Calculated properties

| compound | system | method | remark | removal energy (at the easiest site found, with any ligands taken from the surface) [eV] |
|---|---|---|---|---|
| Si(100) slab with H surface coverage of 5.1 atoms per square nanometre, built from the bare p(2×2) surface with buckled dimers | removal of one surface atom as SiH(g), 1.18 nm² surface cell | RPBE//r2SCAN+rVV10 | not checked against measurements; an upper bound | 5.89 |
| initially clean Al(110) after adsorption of 4.4 Cl atoms per nm² | removal of one surface atom as AlCl3(g), 0.90 nm² surface cell | r2SCAN+rVV10 | not checked against measurements; an upper bound | 1.69 |
| initially clean Cu(110) after adsorption of 11.2 N atoms per nm² | removal of one surface atom as Cu(g), 0.72 nm² surface cell | rev-vdW-DF2//r2SCAN+rVV10 | not checked against measurements; a rebuilt layer, which a real surface needn't reach; an upper bound | 3.79 |
| AlN(10-10), with one OH on each top Al and one H on each top N, after replacing 6.5 OH per nm² by F | removal of one surface atom as AlF3(g), 0.93 nm² surface cell | RPBE//r2SCAN+rVV10 | not checked against measurements; an upper bound; the starting surface has a lower form | 6.21 |
| originally adsorbate-free amorphous HfO2 following an uptake of 15.1 HCl per nm² | removal of one surface atom as HfCl4(g), 1.20 nm² surface cell | rev-vdW-DF2//r2SCAN+rVV10 | not checked against measurements; a rebuilt layer, which a real surface needn't reach; an upper bound; one patch of a glass that a learned potential made | 1.33 |
| rearranged form of amorphous SiO2 with OH, after replacing 4.1 OH per nm² by Cl | removal of one surface atom as SiCl4(g), 1.45 nm² cell | HSE06//r2SCAN+rVV10 | not checked against measurements; a rebuilt layer, which a real surface needn't reach; an upper bound; one patch of a glass that a learned potential made | 8.37 |
| (10-10) face of beta-Si3N4, initially unpassivated, after 2.3 N per square nanometer are each substituted with 3 Cl | removal of one surface atom as SiCl4(g), 1.32 nm² surface cell | RPBE//r2SCAN+rVV10 | not checked against measurements; a rebuilt layer, which a real surface needn't reach; an upper bound | 5.17 |
| Ge(100) slab with Br surface coverage of 9.4 atoms per square nanometre, built from the bare p(2×2) surface with buckled dimers | removal of one surface atom as GeBr2(g), 1.28 nm² surface cell | RPBE//r2SCAN+rVV10 | not checked against measurements; a rebuilt layer, which a real surface needn't reach; an upper bound | -0.18 |